Task: estimate the r²SCAN+SOC result for Y3InO (Pm-3m).
Answer: calculated bandgap energy 0.00 eV